Calculated properties

Bi2Pd2Sr in P21/m by r2SCAN+rVV10, for the best-conducting or the mean polarisation (remark: above a zero of ε1 at 2.58 eV that is too damped to count) → lowest plasmon energy for the electric field along the most conductive direction or averaged over directions 10.92 eV
UBe14C8 in P-3m1 by r²SCAN → TDDFT reflectance at 58.4 nm 36.2 %, TDDFT reflectance at 30.4 nm 1.39 %, attenuation length at a wavelength of 58.4 nm from time-dependent DFT 8.9 nm, attenuation length at a wavelength of 30.4 nm from time-dependent DFT 31.5 nm
Pb4SeBr6 in Cm by r2SCAN+rVV10 → pressure coefficient of the mean refractive index 52.42 10⁻³ per GPa, maximum stress-optic coefficient 94.49 per TPa, max. AOFM for longitudinal acoustic waves 290.81 10⁻¹⁵ s³/kg, max. Brillouin FOM (n⁷p²/ρv) 1357 10⁻⁹ m² s/kg
ordered Na0.5Li1.5S in P4/nmm by HSE → calculated E_g (direct) 4.18 eV
La2CaGeCl4 in R-3m by r2SCAN+rVV10 → calculated Kane parameter E_p for the transition across the lowest direct bandgap 1.08 eV
Ti2MgO2 in R-3m by r²SCAN → enthalpy of formation -2.3 eV atom⁻¹
BeNiHf2Si2 in P-6m2 by r²SCAN → magnetic moment per atom 0.0 μ_B/atom
Ag3Ca3Sb2P in P-62m by r²SCAN → enthalpy of formation -0.8 eV atom⁻¹